First-principles data

Si vacancy near the interface of SiO2 on Si(001) under 1.5% biaxial compression, site with 4 bonded Si neighbours, 2.1 Å into Si from interface 1 | DFT-r2SCAN (remark: one site in one model; one charge is only metastable; the same calculation in HSE06 missed its lab check) | transition level above valence band of Si (-1/-2) 0.73 eV